formula  symmetry  theory  result
PuCaNa₂O₄  P2/m  r²SCAN shifted to the HSE06 gap  static refractive index n(0) 1.84; ε_∞ 3.38; optical constant n at 589 nm 1.87; long-wavelength birefringence 0.160; Δn at 589 nm 0.176; Abbe number (ν_d) 33
Na4NiU3N8  C2/m  r²SCAN shifted to the HSE06 gap  static refractive index n(0) 2.60; ε_∞ 6.78; optical constant n at 589 nm 2.92; long-wavelength birefringence 0.746; Δn at 589 nm 0.955; direct-transition absorption onset at α = 1 × 10⁴ cm⁻¹ 2.28 eV
PbCs₂GeO₄  Pmmn  r²SCAN shifted to the HSE06 gap  static refractive index n(0) 1.88; ε_∞ 3.55; optical constant n at 589 nm 1.93; long-wavelength birefringence 0.042; Δn at 589 nm 0.049; Abbe number (ν_d) 24
SnUK₂Se₄  P2/m  r²SCAN+rVV10 shifted to the HSE06 gap  static refractive index n(0) 2.55; ε_∞ 6.48; optical constant n at 589 nm 2.98; long-wavelength birefringence 0.369; Δn at 589 nm 0.726; direct-transition absorption onset at α = 1 × 10⁴ cm⁻¹ 2.01 eV
V₄O₅F₇  P1  r²SCAN+U shifted to the HSE06 gap  static refractive index n(0) 1.99; ε_∞ 3.94; optical constant n at 589 nm 2.09; long-wavelength birefringence 0.280; Δn at 589 nm 0.316; direct-transition absorption onset at α = 1 × 10⁴ cm⁻¹ 2.82 eV
BaLaF5  C2/c  r²SCAN shifted to the HSE06 gap  static refractive index n(0) 1.54; ε_∞ 2.38; optical constant n at 589 nm 1.55; long-wavelength birefringence 0.019; Δn at 589 nm 0.020; Abbe number (ν_d) 95
UScLiSe₄  Imma  r²SCAN+rVV10 shifted to the HSE06 gap  static refractive index n(0) 2.46; ε_∞ 6.03; optical constant n at 589 nm 2.79; long-wavelength birefringence 0.098; Δn at 589 nm 0.373; direct-transition absorption onset at α = 1 × 10⁴ cm⁻¹ 2.08 eV
AcIClF  R3m  r²SCAN+rVV10 shifted to the HSE06 gap  static refractive index n(0) 1.90; ε_∞ 3.62; optical constant n at 589 nm 1.94; long-wavelength birefringence 0.015; Δn at 589 nm 0.017; Abbe number (ν_d) 31
ZnSrOSe  Pnma  r²SCAN shifted to the HSE06 gap  static refractive index n(0) 2.12; ε_∞ 4.50; optical constant n at 589 nm 2.21; long-wavelength birefringence 0.143; Δn at 589 nm 0.179; Abbe number (ν_d) 17
NpMnCa₂O₆  R-3  r²SCAN+U shifted to the HSE06 gap  static refractive index n(0) 2.35; ε_∞ 5.54; optical constant n at 589 nm 2.83; long-wavelength birefringence 0.094; Δn at 589 nm 0.028; direct-transition absorption onset at α = 1 × 10⁴ cm⁻¹ 2.22 eV
VSbSe₃  Pnma  r²SCAN+rVV10 shifted to the HSE06 gap  static refractive index n(0) 3.63; ε_∞ 13.2; optical constant n at 589 nm 3.95; long-wavelength birefringence 0.230; Δn at 589 nm 0.367; direct-transition absorption onset at α = 1 × 10⁴ cm⁻¹ 1.01 eV
C₂₀H₂₄Cd₂Cl₄N₂O₄  P-1  r²SCAN+rVV10 shifted to the HSE06 gap  static refractive index n(0) 1.80; ε_∞ 3.23; optical constant n at 589 nm 1.88; long-wavelength birefringence 0.304; Δn at 589 nm 0.392; Abbe number (ν_d) 9.1